formula	space group	functional	result
Sr4Ce3PaN8	R-3m	DFT (r2SCAN)	mean Bader charge (Sr) 1.43 e; mean Bader charge (Ce) 1.95 e; mean Bader charge (Pa) 2.47 e; mean Bader charge (N) -1.75 e
Sr2Zn3Ga4Sn	P-4m2	DFT (r2SCAN)	mean Bader charge (Sr) 1.37 e; mean Bader charge (Zn) -0.27 e; mean Bader charge (Ga) -0.41 e; mean Bader charge (Sn) -0.28 e